First-principles data

1. H_i defect in amorphous In-Zn oxide, cation ratio In:Zn = 1:2, simulation cell of 156 atoms, sample ID 3, Fermi level at the conduction band bottom, energies vs. ½H2: HSE06 (relaxed in HSE06) (remark: a learned potential made the glass; not checked against measurements; includes a lasting rearrangement of the glass) energy of formation at the most favourable site as a hydroxyl group with two neighbouring trapped electrons (charge -1) -0.16 eV